r²SCAN+rVV10 gives a (11-20) film of ScInN2 (about 7 Å thick) an EA of 3.09 eV.
rev-vdW-DF2 gives a two-dimensional (2D) nanosheet of ferric chloride (FeCl3) in P312 (1-layer slab) an EA of 6.98 eV.
HSE06@PBE predicts that a (111)-oriented beta-lead(II) fluoride surface (6.9 Å thick film) has an EA of 1.96 eV.
r²SCAN+D3(BJ)-ATM predicts that a (11-20)-oriented Cu2GaAlO4 surface in P-3m1 (5.9 Å thick film) has an EA of 3.47 eV.
LDA predicts that a two-dimensional (2D) nanosheet of HfSSe has an EA of 5.45 eV.
PBE gives a (11-20)-oriented Ga2AlP3 surface in P3m1 (3.9 Å thick film) an EA of 3.73 eV.
LDA predicts that a (110)-oriented Cs2PtH3F3 surface in Fmm2 (12.4 Å thick film) has an EA of 3.33 eV.
SCAN predicts that the (11-20) surface of GaAl4P5 in R3m (3.9 Å film) has an EA of 3.73 eV.
HSE06 predicts that a two-dimensional (2D) nanosheet of Sn2GeSe6 in R-3 (2-layer-thick film) has an EA of 5.34 eV.
revPBE+D3(BJ) predicts that a sheet of Al2SeS (remark: doubtful) has an EA of 3.92 eV.
PBE+D3(BJ) predicts that the (010) surface plane of mohite (dicopper tin trisulfide) (17.1 Å thick film) has an EA of 4.87 eV.
r²SCAN predicts that a sheet of Mo2S3Se in C2/m (2 layers) has an EA of 4.47 eV.
r²SCAN+D3(BJ) predicts that a two-dimensional (2D) nanosheet of scandium chloride (ScCl3) in R-3 (3-layer-thick film) has an EA of 4.22 eV.
HSE06@PBE gives a two-dimensional (2D) nanosheet of Ge2SSe in P2_1/m (3-layer-thick film) an EA of 3.36 eV.
PBE gives the (100) surface of ScGaO3 in C2/m (18.8 Å film) an EA of 2.94 eV.
PW91 gives a (110)-oriented Al2PAs surface in Pmn2_1 (13.6 Å thick film) an EA of 3.89 eV.